* Nb6Mo5Co (Immm), (001)-oriented surface, 13.5 Å thick film: DFT (PBEsol) surface energy 3.0 J/m²
* Ag2AsS3 (Imm2), (010)-oriented surface, 11.4 Å thick film: r²SCAN+D3(BJ)-ATM (remark: doubtful: it includes the strain energy of another functional's geometry) surface energy 0.4 J/m²
* Ag2Cu3 (I4/mmm), (101)-oriented surface, 8.2 Å thick film: DFT (PBEsol) surface energy 1.5 J/m²
* RuRh4Pt4 (I4/mmm), (100)-oriented surface, 12.2 Å thick film: PET-OMat-S (machine-learned potential) surface energy 2.2 J/m²
* Rb2MgCl2Br2 (I4/mmm), (100)-oriented surface, 12.5 Å thick film: PBEsol+D3(BJ) (remark: doubtful: it includes the strain energy of another functional's geometry) surface energy 0.4 J/m²
* Nb2Fe (I4/mmm), (100)-oriented surface, 4.7 Å thick film: HSE06 hybrid DFT (remark: doubtful: it includes the strain energy of another functional's geometry) surface energy 2.4 J/m²
* ScZr4Cu (P4/mmm), (110)-oriented surface, 8.9 Å thick film: PET-OMat-S (machine-learned potential) surface energy 1.3 J/m²
* Au8Al (I4/mmm), (101)-oriented surface, 7.2 Å thick film: HSE06 hybrid DFT (remark: doubtful: it includes the strain energy of another functional's geometry) surface energy 1.0 J/m²
* TiW3 (Fm-3m), (110)-oriented surface, 6.7 Å thick film: r2SCAN meta-GGA surface energy 3.1 J/m²
* alpha-cristobalite BeF2, (001)-oriented surface, 9.9 Å thick film: SevenNet-l3i5+D3(BJ) (machine-learned potential) surface energy 0.8 J/m²
* CdSnO3 (R3c), (11-20) surface, 11.1 Å film: DFT (PBEsol) surface energy 1.2 J/m²
* HfZrGa2 (I41md), (110) surface, 4.1 Å film: HISS (remark: doubtful: it includes the strain energy of another functional's geometry) surface energy 1.9 J/m²
* CaPdPtGe2 (P4/nmm), (100) surface, 8.6 Å film: r2SCAN meta-GGA surface energy 1.0 J/m²
* ZrAu2Ga (Fm-3m), (110) surface, 9.3 Å film: PBEsol+SOC surface energy 1.2 J/m²
* CrMnRuSb (F-43m), (110) surface, 4.3 Å film: r2SCAN meta-GGA (remark: doubtful: it includes the strain energy of another functional's geometry) surface energy 0.9 J/m²
* MgCd5Te6 (Cm), (010)-oriented surface, 20.6 Å thick film: BLYP (remark: doubtful: it includes the strain energy of another functional's geometry) surface energy 0.2 J/m²
* SrScAs (P4/nmm), (100)-oriented surface, 10.6 Å thick film: HSE06 hybrid DFT (remark: doubtful: it includes the strain energy of another functional's geometry) surface energy 0.8 J/m²
* Fe4CoSi (P4/mmm), (110)-oriented surface, 7.9 Å thick film: MACE-MPA-0 (machine-learned potential) surface energy 2.2 J/m²
* AgIBr2 (C2/m), (100)-oriented surface, 14.7 Å thick film: r²SCAN+D4 surface energy 0.2 J/m²
* Fe5Co4Ni (P4/m), (110)-oriented surface, 8.8 Å thick film: r²SCAN+rVV10 (remark: doubtful: it includes the strain energy of another functional's geometry) surface energy 3.2 J/m²
* CaLaPd4Ga2 (P-6m2), (11-20)-oriented surface, 10.9 Å thick film: TM (remark: doubtful: it includes the strain energy of another functional's geometry) surface energy 1.3 J/m²
* NiCuSn2 (P-3m1), (11-20)-oriented surface, 8.0 Å thick film: HSE06 hybrid DFT (remark: doubtful: it includes the strain energy of another functional's geometry) surface energy 1.2 J/m²
* Ba3Sr (C2/m), (100) surface, 9.2 Å film: vdW-DF (remark: doubtful: it includes the strain energy of another functional's geometry) surface energy 0.5 J/m²
* CsYbI3 (Pnma), (001)-oriented surface, 8.3 Å thick film: MACE-MPA-0 (machine-learned potential) surface energy 0.2 J/m²